crystal, space group, theory, electron effective mass along a direction 11° from [101] [m_e], electron effective mass along a direction 5° from [10−1] [m_e], b-axis electron effective mass [m_e]
C4H4N4O2Zn, P21/c, r2SCAN+rVV10, 3.5, 10, 18